Calculations on orthorhombic Ca2HfO4 (Pbam, orthorhombic) with DFT-r2SCAN yield a hole effective mass in the heaviest direction of 5.17 m0, an energy separation between the highest and second-highest valence bands at the VBM k-point of 0.22 eV, a minimum energy separation to the next conduction band for states near the CBM of 0.32 eV, a minimum energy spacing between the highest and second-highest valence bands near the band edge of 0.02 eV, a splitting between the spin-up and spin-down conduction band minima of 0.00 eV and a splitting between the spin-up and spin-down valence band maxima of 0.00 eV.